1. Zr2TaC2 in C2/c, neutral C vacancy, C-rich limit: DFT-r2SCAN defect formation energy 2.69 eV
2. GeSbTe3 in R3m: r2SCAN+rVV10 E_form -0.06 eV/atom